compound  system  theory  remark  C_Q (e²qQ/h) of ¹⁷O [MHz]
amorphous InGaZnO4 (cooled at 3 K/ps)  O atom (bonded to 1 In, 1 Ga and 1 Zn at 1.88 to 2.09 Å), defect-free, quenched sample 3  r2SCAN with semicore states  such values missed their lab check; a learned potential made the glass  4.29